DFT results

When HfSiTe (P4/nmm) is calculated with r2SCAN+rVV10, the signed spin polarisation of the current (majority +, minority −) is 0.0 %, the rms Fermi velocity is 7.64 10⁵ m/s, the minimum directional plasma frequency is 1.25 eV, the resistivity–mean free path product is 29.4 10⁻¹⁶ Ω m², the ρ$_{0λ}$ along the optimal transport axis is 20.9 10⁻¹⁶ Ω m² and the (ρλ)_max (worst axis) is 159.2 10⁻¹⁶ Ω m². We ran DFT-r2SCAN on Ti$_{2}$Re (P$\bar{3}$m1, trigonal) and found that its signed spin polarisation of the current (majority +, minority −) is 0.0 %, its minimum directional plasma frequency is 3.59 eV, its ħω_p (largest principal component) is 5.69 eV, its mean resistivity scaling figure of merit ρ$_{0λ}$ is 10.3 10⁻¹⁶ Ω m², its ρ$_{0λ}$ along the optimal transport axis is 6.0 10⁻¹⁶ Ω m² and its (ρλ)_max (worst axis) is 16.0 10⁻¹⁶ Ω m². We ran DFT-r2SCAN on CaNi$_{2}$Ge$_{2}$ (I4/mmm, tetragonal) and found that its signed spin polarisation of the current (majority +, minority −) is 0.0 %, its minimum directional plasma frequency is 5.28 eV, its ħω_p (largest principal component) is 5.28 eV, its resistivity–mean free path product is 9.9 10⁻¹⁶ Ω m², its ρ$_{0λ}$ along the optimal transport axis is 9.2 10⁻¹⁶ Ω m² and its (ρλ)_max (worst axis) is 11.7 10⁻¹⁶ Ω m². When BaRh$_{2}$ (Fd$\bar{3}$m, cubic) is calculated with DFT-r2SCAN, the signed spin polarisation of the current (majority +, minority −) is 31 %, the minimum directional plasma frequency is 4.03 eV, the ħω_p (largest principal component) is 4.03 eV, the resistivity–mean free path product is 14.4 10⁻¹⁶ Ω m², the ρ$_{0λ}$ along the optimal transport axis is 14.4 10⁻¹⁶ Ω m² and the (ρλ)_max (worst axis) is 14.4 10⁻¹⁶ Ω m². When La$_{2}$MgSi$_{2}$ (P4/mbm, tetragonal) is calculated with r2SCAN+rVV10, the signed spin polarisation of the current (majority +, minority −) is 0.0 %, the rms Fermi velocity is 3.81 10⁵ m/s, the minimum directional plasma frequency is 2.31 eV, the resistivity–mean free path product is 35.3 10⁻¹⁶ Ω m², the ρ$_{0λ}$ along the optimal transport axis is 32.3 10⁻¹⁶ Ω m² and the (ρλ)_max (worst axis) is 37.1 10⁻¹⁶ Ω m². When V$_{3}$Co$_{3}$Ni$_{17}$P$_{6}$ (R3m, rhombohedral) is calculated with DFT-r2SCAN, the signed spin polarisation of the current (majority +, minority −) is 58 %, the minimum directional plasma frequency is 1.04 eV, the ħω_p (largest principal component) is 1.06 eV, the resistivity–mean free path product is 50.3 10⁻¹⁶ Ω m², the ρ$_{0λ}$ along the optimal transport axis is 48.5 10⁻¹⁶ Ω m² and the (ρλ)_max (worst axis) is 51.3 10⁻¹⁶ Ω m². We ran DFT-r2SCAN on Y$_{3}$Pt$_{2}$ (R$\bar{3}$, rhombohedral) and found that its signed spin polarisation of the current (majority +, minority −) is 0.0 %, its minimum directional plasma frequency is 1.71 eV, its ħω_p (largest principal component) is 2.02 eV, its resistivity–mean free path product is 27.4 10⁻¹⁶ Ω m², its ρ$_{0λ}$ along the optimal transport axis is 23.5 10⁻¹⁶ Ω m² and its (ρλ)_max (worst axis) is 29.8 10⁻¹⁶ Ω m². We ran r2SCAN+rVV10 on Li6PdPt2 (P6/mmm) and found that its signed spin polarisation of the current (majority +, minority −) is 0.0 %, its rms Fermi velocity is 8.95 10⁵ m/s, its minimum directional plasma frequency is 3.99 eV, its resistivity–mean free path product is 13.3 10⁻¹⁶ Ω m², its ρ$_{0λ}$ along the optimal transport axis is 6.8 10⁻¹⁶ Ω m² and its (ρλ)_max (worst axis) is 25.8 10⁻¹⁶ Ω m². When RuCuBe$_{2}$ (P4/mmm, tetragonal) is calculated with DFT-r2SCAN, the signed spin polarisation of the current (majority +, minority −) is 0.0 %, the minimum directional plasma frequency is 4.84 eV, the ħω_p (largest principal component) is 6.35 eV, the resistivity–mean free path product is 9.8 10⁻¹⁶ Ω m², the ρ$_{0λ}$ along the optimal transport axis is 8.3 10⁻¹⁶ Ω m² and the (ρλ)_max (worst axis) is 14.9 10⁻¹⁶ Ω m². When Ca$_{4}$Ga$_{3}$Si$_{5}$ (P$\bar{6}$m2, hexagonal) is calculated with DFT-r2SCAN, the signed spin polarisation of the current (majority +, minority −) is 0.0 %. When Y$_{2}$C$_{2}$I (C2/c, monoclinic) is calculated with DFT-r2SCAN, the signed spin polarisation of the current (majority +, minority −) is 0.0 %, the minimum directional plasma frequency is 0.91 eV, the ħω_p (largest principal component) is 4.26 eV, the resistivity–mean free path product is 34.6 10⁻¹⁶ Ω m², the ρ$_{0λ}$ along the optimal transport axis is 16.5 10⁻¹⁶ Ω m² and the (ρλ)_max (worst axis) is 328.3 10⁻¹⁶ Ω m². When Cs$_{3}$Rh$_{6}$Bi$_{2}$As$_{4}$ (I4mm, tetragonal) is calculated with DFT-r2SCAN, the signed spin polarisation of the current (majority +, minority −) is 0.0 %, the minimum directional plasma frequency is 1.00 eV, the ħω_p (largest principal component) is 3.64 eV, the resistivity–mean free path product is 30.3 10⁻¹⁶ Ω m², the ρ$_{0λ}$ along the optimal transport axis is 21.0 10⁻¹⁶ Ω m² and the (ρλ)_max (worst axis) is 263.0 10⁻¹⁶ Ω m². When Mo$_{2}$SbS$_{2}$ (P2$_{1}$/m, monoclinic) is calculated with r2SCAN+rVV10, the signed spin polarisation of the current (majority +, minority −) is 0.0 %, the rms Fermi velocity is 3.75 10⁵ m/s, the minimum directional plasma frequency is 1.30 eV, the resistivity–mean free path product is 27.9 10⁻¹⁶ Ω m², the ρ$_{0λ}$ along the optimal transport axis is 13.6 10⁻¹⁶ Ω m² and the (ρλ)_max (worst axis) is 87.2 10⁻¹⁶ Ω m². When Ca$_{2}$Ni$_{2}$CN (P4/mmm, tetragonal) is calculated with r2SCAN+rVV10, the signed spin polarisation of the current (majority +, minority −) is 0.0 %, the rms Fermi velocity is 6.05 10⁵ m/s, the minimum directional plasma frequency is 1.46 eV, the resistivity–mean free path product is 12.2 10⁻¹⁶ Ω m², the ρ$_{0λ}$ along the optimal transport axis is 4.3 10⁻¹⁶ Ω m² and the (ρλ)_max (worst axis) is 137.9 10⁻¹⁶ Ω m². When tantalum tetratelluride (TaTe$_{4}$) (P4/mcc, tetragonal) is calculated with r2SCAN+rVV10, the signed spin polarisation of the current (majority +, minority −) is 0.0 %, the rms Fermi velocity is 4.83 10⁵ m/s, the minimum directional plasma frequency is 2.01 eV, the resistivity–mean free path product is 41.7 10⁻¹⁶ Ω m², the ρ$_{0λ}$ along the optimal transport axis is 22.9 10⁻¹⁶ Ω m² and the (ρλ)_max (worst axis) is 70.7 10⁻¹⁶ Ω m². When Pd$_{6}$S (P$\bar{3}$1c, trigonal) is calculated with r2SCAN+rVV10, the signed spin polarisation of the current (majority +, minority −) is 0.0 %, the rms Fermi velocity is 3.45 10⁵ m/s, the minimum directional plasma frequency is 3.12 eV, the resistivity–mean free path product is 15.7 10⁻¹⁶ Ω m², the ρ$_{0λ}$ along the optimal transport axis is 15.4 10⁻¹⁶ Ω m² and the (ρλ)_max (worst axis) is 16.1 10⁻¹⁶ Ω m².